First-principles data

Cs2US3 (space group #12); r2SCAN+rVV10; E_f -1.68 eV per atom